Calculated properties

Calculations on the Mg interstitial in diamond-cubic Ge (charge state +2) with hybrid DFT (HSE06) yield an on-site force constant of Mg (in any direction) of 6.2 eV/Å².
With hybrid DFT (HSE06), we obtain for a Mg-for-B substitution in c-BN (charge state -1) an on-site force constant of Mg (in any direction) of 30.9 eV/Å².
With DFT (r2SCAN), we obtain for a Mg-for-Ga substitution in zinc-blende GaSb (charge state -1) an on-site force constant of Mg (in any direction) of 6.3 eV/Å².
Calculations on a Mg-for-In substitution in cubic In2O3 (-1 charge state, on the C2 indium site) with DFT (PBEsol) yield an on-site force constant of Mg (softest direction) of 6.2 eV/Å², an on-site force constant of Mg (intermediate direction) of 7.8 eV/Å² and an on-site force constant of Mg (stiffest direction) of 8.4 eV/Å².
Calculations on interstitial Mg in zinc-blende InP (F-43m) (charge +2) with DFT (PBEsol) yield an on-site force constant of Mg (in any direction) of 6.1 eV/Å².